1. tetragonal MgH2 (magnesium hydride) (No. 136), at p = 16 GPa: DFT (PBE) (remark: without LO-TO splitting) highest zone-center phonon frequency 1817 cm⁻¹